DFT results

Formula & System & Theory & Remark & Co-adsorption energy of both molecules before reaction (negative if bound) [eV] & Reaction energy (from the separated reactants to the separated products) [eV] & Reaction energy (from the separated reactants to the separated products, at the best site found) [eV] & Reaction energy (from the separated reactants to the adsorbed products, before desorption) [eV] \\
\hline
α-cristobalite SiO$_2$(101) at 4.9 NH$_2$/nm² & etch step (*O)2SiF2 + HF(g) + HF(g) → (*O)SiF3 + *OH + HF(g) (HF breaking the Si-O back bond, with a second HF as the proton's relay; once the site has reacted with 1 HF), supercell cross-section 1.63 nm² & RPBE//r2SCAN+rVV10 & not checked against measurements; the surface is metastable, as it has a lower form & -0.66 & 0.16 & -0.26 & 0.06 \\